Calculated properties

Crystal, Space group, System, Method, Remark, Result
Ba2Se3, I41md, "(110) surface, 12.8 Å film", HSE06, -, computed VBM–CBM gap 2.05 eV
Al3RhTa2, "P63/mmc, #194", -, r2SCAN+SOC, -, D(E) averaged from about 0.4 eV below to about 0.4 eV above EF 0.549 states/eV per atom
Ti2V3Si4, P21/c, "(010) surface, 9.6 Å film", PBEsol, -, D(E) averaged from about 0.2 eV below to about 0.2 eV above EF 0.712 states/eV per atom
La4LuO9Sc, "Cm, #8", "Cl_{O} (site 1 of 9), 1 in 18", HSE06, doubtful: the result may have an error that comes from the set-up or the analysis, max. atomic spin moment ms 0.093 μB
Au4In4Sn3Sb, P1, "neutral In vacancy (next to 4 Au, 3 In and 3 Sn), 36-atom cell, from the pure elements", PBEsol, -, energy of formation 0.62 eV
SrCaZrPbO6, R3, -, PBEsol, -, atomic volume 13.9 Å³/atom
Rh5SiZr, "P4/mmm, #123", -, r²SCAN, -, unit-cell edge length a 3.975 Å; c 6.607 Å
Ir3Co2, R-3m, -, PBEsol, -, elastic constant C13 150.0 GPa; elastic constant C33 590.8 GPa; elastic constant C44 165.8 GPa; max. atomic spin moment ms 1.422 μB; Poisson's ratio (Voigt–Reuss–Hill average) 0.244; longitudinal sound velocity vl (polycrystalline) 5.646 km s⁻¹